Simulation summary

Q: What does DFT-r2SCAN give for tetragonal CaPd8Pt4 (No. 139)?
A: The formation enthalpy is -0.22 eV/atom.

Q: What does DFT-r2SCAN give for Ir4PdGa5 (P4/mmm)?
A: The volume-specific absorption cross-section σ_abs/V of a small sphere in H₂O (400–700 nm) is 18 μm²/μm³ and the volume-specific absorption cross-section σ_abs/V of a small sphere in H₂O (700–1350 nm) is 6.1 μm²/μm³.

Q: What does r²SCAN+U give for monoclinic Li4FeRuO6 (No. 5)?
A: The Bader partial charge averaged over Li sites is 0.90 e, the Bader partial charge averaged over Fe sites is 1.89 e, the Bader partial charge averaged over Ru sites is 2.07 e and the Bader partial charge averaged over O sites is -1.26 e.

Task: estimate the r²SCAN+rVV10 result for triclinic C7H6ClNO2 (No. 2).
Answer: avg. Bader vol. (C) 8.7 Å3, avg. Bader vol. (H) 5.7 Å3, avg. Bader vol. (O) 15.3 Å3, avg. Bader vol. (N) 15.1 Å3 and avg. Bader vol. (Cl) 29.3 Å3

Task: estimate the DFT-r2SCAN result for monoclinic Fe3Rh2Ir4 (No. 12).
Answer: elastic constant C46 1.7 GPa

Q: What does r²SCAN + SOC give for CoRuRh4 (Pmmm)?
A: The orbital moment μ_L of Co for spins parallel to the c axis is 0.094 μ_B and the orbital moment μ_L of Co for b-axis magnetisation is 0.088 μ_B.

Q: What does DFT-r2SCAN give for Pt2InBi (P-6m2)?
A: The Pt 5d contribution to N(E_F) in states per eV per Pt atom is 0.26, the In 5s contribution to N(E_F) in states per eV per In atom is 0.068, the In 5p contribution to N(E_F) in states per eV per In atom is 0.30, the Bi 6s contribution to N(E_F) in states per eV per Bi atom is 0.065 and the Bi 6p contribution to N(E_F) in states per eV per Bi atom is 0.50.

Q: What does DFT-r2SCAN give for tetragonal W3RuIr2 (No. 123) (remark: metallic, and in good metals electrons carry most of the heat)?
A: The Pugh ratio (K/G) is 1.90, the longitudinal speed of sound is 5.54 km/s, the shear sound velocity is 3.08 km/s, the average sound velocity is 3.43 km/s, the Θ_D is 416 K and the minimum lattice thermal conductivity is 1.1 W/mK.

Q: What does DFT-r2SCAN give for cubic ZrRhIrIn (No. 216)?
A: The number of electrons in occupied 4d states per Zr atom is 2.9, the Zr 4d-band center vs. E_F (occupied states) is -3.41 eV, the number of electrons in occupied 4d states per Rh atom is 8.4, the Rh 4d-band center vs. E_F (occupied states) is -2.92 eV, the number of electrons in occupied 5d states per Ir atom is 8.0 and the Ir 5d-band center vs. E_F (occupied states) is -3.19 eV.

Task: estimate the r²SCAN+U result for monoclinic Ba3Sn2VO9 (No. 12).
Answer: pressure coefficient of the band gap dE_g/dP -8.1 meV/GPa, theoretical ∂E_g/∂(ln V) 1.30 eV, theoretical volume deformation potential of the minimum direct band gap 1.36 eV, fractional change in magnetic moment per fractional change in volume 0.57 and modulus of hydrostatic compression 160 GPa

Task: estimate the r²SCAN+rVV10 result for α-Pb3O2(SO4).
Answer: theoretical E_g^dir (with SOC) 3.14 eV

Task: estimate the DFT-r2SCAN result for orthorhombic TiTa6W5 (No. 71).
Answer: volume-specific absorption cross-section σ_abs/V of a small sphere in H₂O (400–700 nm) 14 μm²/μm³ and volume-specific absorption cross-section σ_abs/V of a small sphere in H₂O (700–1350 nm) 5.2 μm²/μm³

Q: What does DFT-r2SCAN give for tetragonal Sr2Ag (No. 140)?
A: The avg. Bader vol. (Sr) is 31.7 Å3 and the avg. Bader vol. (Ag) is 51.2 Å3.

Q: What does DFT-r2SCAN give for MgCo2Ga (P4/mmm)?
A: The principal EFG component V_zz at the Mg site is -0.92 ×10²¹ V/m², the η_Q(Mg) is 0.00, the unsigned quadrupole coupling constant (QCC) of Mg is 4.45 MHz, the highest nuclear quadrupole resonance frequency of magnesium is 1.33 MHz, the principal EFG component V_zz at the Co site is 1.46 ×10²¹ V/m² and the η_Q(Co) is 0.38.

Q: What does r²SCAN+rVV10 give for claudetite (As2O3) (P21/c)?
A: The m_e* is 1.40 m₀.

Q: What does DFT-HSE06 give for triclinic BaCa2ZnF8 (No. 2)?
A: The theoretical electronic band gap is 7.45 eV.

Q: What does DFT-r2SCAN give for tetragonal Ti3Sn (No. 139)?
A: The principal EFG component V_zz at the Sn site is 2.13 ×10²¹ V/m² and the η_Q(Sn) is 0.20.

Q: What does DFT-r2SCAN give for YbPtZn (Pnma)?
A: The number of electrons in occupied 5d states per Yb atom is 2.1, the Yb 5d-band center vs. E_F (occupied states) is -3.36 eV, the number of electrons in occupied 4f states per Yb atom is 13.7, the Yb 4f-band center vs. E_F (occupied states) is -0.33 eV, the number of electrons in occupied 5d states per Pt atom is 9.2 and the Pt 5d-band center vs. E_F (occupied states) is -3.42 eV.

Task: estimate the r²SCAN+rVV10 shifted to the HSE06 gap result for monoclinic MgCl2·10H2O (No. 12).
Answer: energy at which direct absorption first reaches 1 per micrometre 6.62 eV, theoretical E_onset − E_g 0.08 eV, energy at which direct absorption first reaches 10 per micrometre 7.61 eV, absorption coefficient at 589 nm from direct transitions 0.00 per μm and limiting efficiency of a 0.5-micrometre-thick solar cell based on the direct absorption spectrum 0.0 %

Task: estimate the DFT-HSE06 result for triclinic Na2Cd3(P2O7)2 (No. 2).
Answer: theoretical electronic band gap 5.13 eV

Q: What does r²SCAN + SOC give for rhombohedral K2As (No. 166)?
A: The energy separation of the spin-split valence bands is 0.00 meV, the k-linear spin-splitting coefficient of the valence band is 0.00 eV Å, the spin-splitting energy ΔE (CB) is 0.00 meV and the spin-splitting coefficient α_CB is 0.00 eV Å.

Q: What does r²SCAN+rVV10 shifted to the HSE06 gap give for monoclinic Cs3NaTh2S6 (No. 12)?
A: The long-wavelength limit of the optical refractive index n_∞ is 2.12, the optical dielectric constant is 4.49, the index of refraction at 589 nm is 2.21, the static electronic birefringence is 0.045, the Δn at 589 nm is 0.058 and the Abbe no. is 17.

Q: What does r²SCAN+U shifted to the HSE06 gap give for monoclinic Ba3MgW2O9 (No. 5)?
A: The theoretical E_onset − E_g is 0.76 eV, the energy at which direct absorption first reaches 10 per micrometre is 1.67 eV, the absorption coefficient at 589 nm from direct transitions is 0.31 per μm and the limiting efficiency of a 0.5-micrometre-thick solar cell based on the direct absorption spectrum is 11.9 %.

Task: estimate the DFT-r2SCAN result for tetragonal Ba2Zn4InAl3 (No. 115).
Answer: volume-specific absorption cross-section σ_abs/V of a small sphere in H₂O (400–700 nm) 15 μm²/μm³ and volume-specific absorption cross-section σ_abs/V of a small sphere in H₂O (700–1350 nm) 7.4 μm²/μm³

Q: What does r²SCAN + SOC give for orthorhombic Cs2SiP2 (No. 72)?
A: The energy separation of the spin-split valence bands is 0.00 meV, the k-linear spin-splitting coefficient of the valence band is 0.00 eV Å, the spin-splitting energy ΔE (CB) is 0.00 meV and the spin-splitting coefficient α_CB is 0.00 eV Å.

Task: estimate the r²SCAN+U+rVV10 result for tetragonal NH4CrF4 (No. 135).
Answer: formation enthalpy -1.83 eV/atom

Q: What does DFT-r2SCAN give for orthorhombic LaYAl3 (No. 63)?
A: The number of electrons in occupied 3p states per Al atom is 2.4 and the Al 3p-band center vs. E_F (occupied states) is -1.87 eV.

Q: What does r²SCAN + SOC give for monoclinic Cu2Pd3O8 (No. 12)?
A: The orbital moment μ_L of Cu for b-axis magnetisation is 0.028 μ_B and the Cu orbital magnetic moment (spin quantization axis along [1 0 0.90]) is 0.034 μ_B.

Task: estimate the DFT-r2SCAN result for tetragonal Ca2MnZn3Ge4 (No. 115).
Answer: formation enthalpy -0.40 eV/atom

Q: What does DFT-r2SCAN give for Hf3Ir2CuAl3 (P-62m)?
A: The width of the hyperbolic region is 0.42 eV and the mean imaginary part of the interband dielectric function from 800 to 2500 nm is 31.

Q: What does r²SCAN+rVV10 give for Y5Bi4Te (I4/m)?
A: The Te 5s-band center vs. E_F (occupied states) is -12.63 eV, the number of electrons in occupied 5p states per Te atom is 4.6 and the Te 5p-band center vs. E_F (occupied states) is -4.31 eV.

Q: What does DFT-r2SCAN give for monoclinic Ag3VO4 (No. 15)?
A: The elastic constant C44 is 11.5 GPa, the elastic constant C55 is 14.6 GPa, the elastic constant C66 is 17.8 GPa, the elastic constant C15 is -0.4 GPa, the elastic constant C25 is -0.4 GPa and the elastic constant C35 is 5.7 GPa.